{"formula": "Sn(NMe2)4 adsorbed on fluorinated bixbyite In2O3(111), with 3.4 bridging F per nm²", "case": "intact molecule, surface coverage 0.56 nm^-2", "xc": "r2SCAN+rVV10", "remark": "a bond of the surface opens", "length of the shortest adsorbate-to-surface N-In bond [angstrom]": 2.31, "length of the shortest adsorbate-to-surface Sn-F bond [angstrom]": 2.16, "largest Sn-N bond length change upon adsorption [angstrom]": 0.152, "largest C-N bond length change upon adsorption [angstrom]": 0.040, "largest C-H bond length change upon adsorption [angstrom]": -0.015}